LiPd2Ga (I4/mmm), (112) surface by r²SCAN -> work function φ 4.08 eV
NaTlGa2Te4 (P4/mcc) by r²SCAN -> mass per unit volume 5.97 g/cm³, E$_{hull}$ (compound itself excluded from the hull) 4 meV/atom, cohesive energy per atom 2.83 eV per atom
CaZnOSe (R3m) by rev-vdW-DF2 -> calculated energy band gap 1.93 eV
tetragonal Co$_4$PtGa$_5$ (P4/m, no. 83) by r²SCAN -> cell volume per atom 12.4 A^3/atom
Sc5Zr2TiN8 (R-3m) by r²SCAN -> calculated energy band gap 0.00 eV
Mg2Ti6Zn (I4/mmm), spin-orbit: if heavy by isotropic Eliashberg theory in r²SCAN -> r2SCAN superconducting transition temperature from isotropic Eliashberg theory including any spin-orbit correction 3.4 K
tetragonal Mg$_2$Hg (P4/nmm, no. 129), (110) face by r²SCAN -> E$_{surf}$ 0.65 J m⁻²
tetragonal LiYMgWN$_4$ (I$\bar{4}$, no. 82) by r²SCAN -> maximum electromechanical coupling coefficient k_t² 5.0 %, largest d$_{33}$ over all crystal orientations 22.5 pC/N, e$_{33}$,max 1.08 C m⁻², maximum effective transverse piezoelectric coefficient e$_{31}$,f 2.90 C m⁻², maximum longitudinal piezoelectric voltage coefficient 108.3 mV m/N, largest ratio of the squared effective piezoelectric coefficient e$_{31}$,f to the absolute permittivity 47.0 GPa